DFT results

Task: estimate the r2SCAN meta-GGA result for Sc2GeSb (Cmcm).
Answer: bulk modulus 78 GPa

Task: estimate the r2SCAN meta-GGA result for Ca4InO5 (I4/m).
Answer: bulk modulus 117 GPa

Q: What does r2SCAN+rVV10 give for Sn13Te10S3 (R3)?
A: The bulk modulus is 33 GPa.

Q: What does r2SCAN meta-GGA give for Mn5FeBi6 (R-3)?
A: The bulk modulus is 51 GPa.

Q: What does r2SCAN+rVV10 give for ordered WTe0.5Se0.5S (Cm)?
A: The bulk modulus is 49 GPa.

Q: What does r2SCAN meta-GGA give for chalcopyrite-type CuFeSe2?
A: The bulk modulus is 70 GPa.

Q: What does r2SCAN meta-GGA give for BaLa2ZnS5 (I4/mcm)?
A: The bulk modulus is 63 GPa.

Q: What does r2SCAN meta-GGA give for YNi2 (Fd-3m)?
A: The bulk modulus is 129 GPa.

Q: What does r2SCAN meta-GGA give for NiSc4N4H (Immm)?
A: The bulk modulus is 203 GPa.

Q: What does r2SCAN+U give for Nb2VO4 (Pbcn)?
A: The bulk modulus is 176 GPa.

Q: What does r2SCAN meta-GGA give for BaMg2Te3 (Cmcm)?
A: The bulk modulus is 32 GPa.

Q: What does r2SCAN meta-GGA give for Li4ON2 (Imm2)?
A: The bulk modulus is 62 GPa.

Q: What does r2SCAN+rVV10 give for AlHf3S6 (I41/amd)?
A: The bulk modulus is 87 GPa.

Q: What does r2SCAN+rVV10 give for ErOI (P4/nmm)?
A: The bulk modulus is 40 GPa.

Task: estimate the r2SCAN meta-GGA result for Ca2CrRe2O12 (Pbcn).
Answer: bulk modulus 11 GPa

Q: What does r2SCAN meta-GGA give for wurtzite MgO?
A: The bulk modulus is 121 GPa.
In the lab, MgO (periclase, Fm-3m) shows a bulk modulus of 162.2 GPa.

Task: estimate the r2SCAN meta-GGA result for Ti2VMoC4 (P63/mmc).
Answer: bulk modulus 304 GPa

Task: estimate the r2SCAN meta-GGA result for ScMgSb (P4/nmm).
Answer: bulk modulus 57 GPa

Q: What does r2SCAN meta-GGA give for AgSbTeO6 (Pna21)?
A: The bulk modulus is 121 GPa.

Q: What does GGA-PBEsol give for ScHfInN (P-3m1)?
A: The bulk modulus is 128 GPa.

Task: estimate the r2SCAN+rVV10 result for MgTe (R-3m).
Answer: bulk modulus 52 GPa

Q: What does r2SCAN+rVV10 give for Cd3ZnTe4 (P-43m)?
A: The bulk modulus is 45 GPa.

Task: estimate the r2SCAN meta-GGA result for Ca3Mg2Al4Si4As2 (C2/m).
Answer: bulk modulus 61 GPa

Task: estimate the r2SCAN meta-GGA result for Ag2Cr3Hf4Si3O24 (C2).
Answer: bulk modulus 83 GPa

Task: estimate the r2SCAN meta-GGA result for InNbO3 (Fd-3m).
Answer: bulk modulus 129 GPa

Q: What does r2SCAN meta-GGA give for RbSbF4 (Ama2)?
A: The bulk modulus is 19 GPa.

Task: estimate the r2SCAN meta-GGA result for Si4As2O11 (P1).
Answer: bulk modulus 22 GPa

Task: estimate the r2SCAN meta-GGA result for ScTi7O12 (Pca21).
Answer: bulk modulus 183 GPa

Task: estimate the r2SCAN+rVV10 result for C2H4B7N7 (Pm).
Answer: bulk modulus 111 GPa

Q: What does r2SCAN meta-GGA give for LiGe (Cmcm)?
A: The bulk modulus is 37 GPa.

Q: What does r2SCAN meta-GGA give for ordered SrZr0.5Ti0.5B2O6 (R-3)?
A: The bulk modulus is 114 GPa.

Q: What does r2SCAN meta-GGA give for BeAl3As3Te (R3m)?
A: The bulk modulus is 71 GPa.